Calculated properties

formula & space group & case & theory & remark & result \\
\hline
tetragonal La$_{3}$Cu$_{4}$P$_{4}$O$_{2}$ & No. 139 & (101) slab, 3.9 Å thick film & N12 & doubtful & work function 4.08 eV \\
Cd2Zn3Se2Te3 & Cm & (010) surface, 6.4 Å film & PBEsol+D3 & - & ionization energy 5.35 eV \\
orthorhombic Au$_{6}$Ag$_{5}$Cu & No. 71 & (001) slab, 18.2 Å thick film & HSE12s & doubtful: it includes the strain energy of another functional's geometry & surface energy 0.87 J/m2 \\
orthorhombic Zr$_{5}$Si$_{3}$ & No. 69 & Al$_\text{Si}$ (9-fold site), sublattice concentration 1/12 & r²SCAN & - & lattice constant a 9.947 Å; lattice constant b 9.935 Å; lattice constant c 12.45 Å; mean distance from the doped site to its 9 nearest neighbours 2.781 Å; change in volume per atom 0.619 % \\
tetragonal CuAuO$_{2}$ & No. 98 & Ni$_\text{Au}$, sublattice concentration 1/8 & HSE06 & - & density of states within about 0.4 eV of the Fermi level 0.342 states/eV per atom \\
monoclinic NbW$_{2}$Mo$_{2}$S$_{10}$ & No. 8 & ultrathin sheet, 2 monolayers & LDA & - & work function 6.11 eV \\
monoclinic Rb$_{2}$LaBiSe$_{4}$ & No. 10 & neutral Rb$_\text{La}$, 32-site supercell & r²SCAN & - & mean outward shift of the defect site's first shell of neighbours 0.248 Å; largest shift of a host atom 0.297 Å \\
Sr3Sn2O7 & Cmcm & Au substituting for Sn, 1 in 4 & LDA & doubtful: it includes the strain energy of another functional's geometry & substitution energy 6.20 eV \\
cubic YRu$_{4}$As$_{12}$ & No. 204 & - & TPSS & - & density of states within about 0.4 eV of the Fermi level 0.371 states/eV per atom \\
tetragonal Hf$_{2}$Pt$_{9}$Sb & No. 123 & neutral Va$_\text{Pt}$ (site 2 of 4), relative to the pure elements, supercell of 24 atoms & HSE06 & doubtful: it includes the strain energy of another functional's geometry & formation energy 2.35 eV \\
trigonal beryllium selenide & No. 164 & As$_\text{Se}$, sublattice concentration 1/18 & r2SCAN+rVV10 & doubtful: it includes the strain energy of another functional's geometry & substitution energy 2.72 eV \\
monoclinic Ca$_{2}$HfTaN$_{4}$ & No. 10 & - & r2SCAN+D3(BJ) & - & density of states within about 0.4 eV of the Fermi level 0.194 states/eV per atom \\
VWS2Te2 & P-6m2 & Sb-on-vanadium substitution (Sb_V), 1 in 4 & r2SCAN+D3(BJ) & - & density of states within about 0.4 eV of the Fermi level 0.418 states/eV per atom; spin polarisation near the Fermi level 6.99 %; net spin moment of the cell 3.4 μB; largest spin moment on one atom 1.297 μB \\
triclinic Pb$_{8}$STe$_{7}$ & No. 2 & Sn$_\text{Pb}$ (site 2 of 4), sublattice concentration 1/16 & r²SCAN & doubtful: the cells may differ in a second way, such as a distortion that only some of them made, so their differences needn't come from the stated change & lattice constant a 4.580 Å; lattice constant b 7.912 Å; lattice constant c 15.80 Å; mean distance from the doped site to its 6 nearest neighbours 3.203 Å; change in volume per atom 0.254 % \\
ZnGePAs & I212121 & - & PET-OMAD-S (machine-learned potential) & - & formation energy -0.16 eV/atom \\
Mo4Se3Te5 & Pm & Sb substituting for Se (site 1 of 3), 1 in 6 & LDA & doubtful: it includes the strain energy of another functional's geometry & substitution energy 1.65 eV \\
monoclinic Cd$_{3}$SbClI$_{2}$ & No. 6 & Se$_\text{I}$ (2-fold site), sublattice concentration 1/8 & r2SCAN+D4 & doubtful: it includes the strain energy of another functional's geometry & substitution energy 1.33 eV \\
triclinic Zn$_{10}$STe$_{9}$ & No. 1 & neutral Va$_\text{Te}$ (site 6 of 9), relative to the pure elements, supercell of 40 atoms & r2SCAN+rVV10 & - & formation energy 3.35 eV \\
orthorhombic TiMn$_{2}$Pt$_{3}$ & No. 65 & (010) slab, 11.8 Å thick film & PBEsol & not the ground state & density of states within about 0.2 eV of the Fermi level 0.724 states/eV per atom; spin polarisation near the Fermi level -33.98 %; largest spin moment on one atom 4.166 μB \\
Mn2CoAl & F-43m & - & N12 & doubtful & calculated gap between filled and empty levels 0.000 eV \\
HfZrAu2Ge4 & P4mm & Ga substituting for Ge (next to 4 Au and 4 Hf), 1 in 16 & rev-vdW-DF2 & - & density of states within about 0.4 eV of the Fermi level 0.446 states/eV per atom \\
hexagonal YCu$_{3}$Ga$_{2}$ & No. 194 & - & r²SCAN & - & density of states within about 0.4 eV of the Fermi level 0.401 states/eV per atom \\
monoclinic WMoS$_{4}$ & No. 7 & ultrathin sheet, 2 monolayers & MS-PBEl & - & hole mass (harmonic mean over directions) 1.229 m_e \\
hexagonal Y$_{3}$PdZn$_{3}$Si$_{2}$ & No. 189 & (10$\bar{1}$0) slab, 11.7 Å thick film & PET-OMat-S (machine-learned potential) & - & surface energy 1.26 J/m2 \\
tetragonal HfWO$_{4}$ & No. 109 & - & LDA & - & density of states within about 0.4 eV of the Fermi level 0.378 states/eV per atom \\
monoclinic PdAgS$_{4}$ & No. 13 & - & HSE06 & - & density of states within about 0.4 eV of the Fermi level 0.459 states/eV per atom \\
monoclinic Pt$_{3}$Cu$_{4}$ & No. 12 & (100) slab, 10.4 Å thick film & r²SCAN & - & surface energy 1.83 J/m2 \\
murdochite-type Mg$_{6}$MnO$_{8}$ & - & neutral Va$_\text{O}$ (6-fold site), relative to the pure elements, supercell of 30 atoms & HSE06 & - & formation energy 7.02 eV \\
ZrTe2 & R-3m & sheet, 2 layers & LDA & doubtful & work function 5.16 eV \\
rhombohedral HfTi$_{4}$C$_{2}$N$_{3}$ & No. 160 & neutral Va$_\text{C}$ (next to 6 Ti), 40-site supercell & r²SCAN & - & mean outward shift of the defect site's first shell of neighbours 0.094 Å; largest shift of a host atom 0.096 Å \\
orthorhombic TiTaCoRuAl$_{4}$ & No. 25 & - & r²SCAN & - & density 6.834 g/cm³; mean distance to the nearest neighbour 2.618 Å; mean distance from Co to its 12 nearest neighbours 2.647 Å; mean distance from Ru to its 12 nearest neighbours 2.647 Å \\
rhombohedral Sn$_{4}$S$_{6}$SeTe & No. 160 & neutral Va$_\text{S}$ (site 2 of 2), relative to the pure elements, supercell of 24 atoms & PBEsol & - & formation energy 1.35 eV \\